First-principles data

With r2SCAN, we obtain for Al substituting for Sc at the coincidence interface of Al3Sc(111) with O-terminated α-quartz SiO2(0001) (most stable site, one antisite atom per 0.87 nm², matched at 3:4 surface cells, rotated by 30°, SiO2 strained by 1.7% and 1.7%) (remark: an idealized interface, with no sites tried inside the SiO2; the partner has distorted; a lower structure may exist) a shortest Al-O distance from the antisite atom of 1.92 Å, a shortest Al-Al distance from the antisite atom of 2.61 Å and a Voronoi volume of the Al antisite atom of 19.1 Å³.